Simulation summary

## B5N2SbPAs in Cm, monoclinic
SevenNet-l3i5 (machine-learned potential) results
remark: doubtful: it relaxed to a cell whose proportions differ from the given one's by over 8%
highest Γ-point phonon frequency of the simulation cell: 836.1 cm^-1

## MgPtPd2 in P4/mmm, tetragonal, (001) plane strained biaxially by -1%
DFT-HSE06 results
V/N: 15.1 Å³ per atom

## W4Se3STe4 in Pm
optB88-vdW results
V/N: 23.9 Å³ per atom

## Sr2Bi2O2Te3 in C2/m
SevenNet-l3i5 (machine-learned potential) results
bulk modulus B: 25 GPa

## Ba2YZrO6 in C2/m
DFT-PBEsol results
V/N: 15.5 Å³ per atom

## YLu2F3Br6 in C2/m, monoclinic
r2SCAN+D3(BJ) results
minimum optical phonon frequency ω_min at the Γ point (imaginary modes negative): 41.35 cm^-1

## Cd2AlAsN4 in Pmn2_1, orthorhombic
DFT-PBEsol results
bulk modulus B: 154 GPa

## CaPbSSe in R3m, rhombohedral
DFT-HSE06 results
electron effective mass: 0.25 m_0

## PtS2 in R-3m, rhombohedral, (0001) plane strained biaxially by -2.4%
GW (G0W0@PBE) results
theoretical E_g: 1.33 eV
expt.: unstrained PtS2 (P-3m1): band gap 0.95 eV

## In4P2BiSb in P3m1, trigonal
DFT-PBEsol results
G_H: 21.33 GPa
E_Hill: 55.82 GPa
C11: 80.24 GPa
C12: 35.85 GPa
C13: 27.03 GPa
C33: 96.60 GPa

## 1T-PdTe2, uniaxial strain ε = -0.75% along [0001]
DFT (LDA) results
density of states N(E) averaged over approximately E_F ± 0.2 eV: 0.477 states/eV per atom
mean Fermi velocity ⟨v_F⟩: 6.756 10⁵ m/s
strain energy per atom: 0.246 meV/atom
σ_uniaxial (tensile > 0): -0.440 GPa

## Sr2Ni3P4 in P-4m2, on the lattice of Ca2Ni3P4
DFT-r2SCAN results
electrical resistivity at 300 K: 23.6 μΩ·cm

## Rb2NaBaF6 in Fm-3m, cubic
vdW-DF-cx results
heat of formation: -2.92 eV/atom

## LaO2 in C2/m, monoclinic
DFT-r2SCAN results
minimum optical phonon frequency ω_min at the Γ point (imaginary modes negative): 101.2 cm^-1

## LiMgGaO3 in Imm2, orthorhombic
DFT-PBEsol results
remark: without LO-TO splitting
top zone-centre optical mode: 572 cm^-1

## cubic CaSiO3 perovskite in Pm-3m, +1% uniaxial strain along [001]
DFT-PBEsol results
minimum optical phonon frequency ω_min at the Γ point (imaginary modes negative): 211.9 cm^-1
mean high-frequency relative permittivity: 3.833
n_∞ (orientational average): 1.958
linear birefringence (e-ray index minus o-ray index): 0.005
expt.: unstrained CaSiO3 (wollastonite, P-1): refractive index 1.65 (average index), size of the birefringence 0.014 (single crystal, at 589 nm)